Calculated properties

Formula  Space group  Theory  Electron effective mass [m_e]
C4H8N2O  P21/c  r²SCAN+rVV10  3.00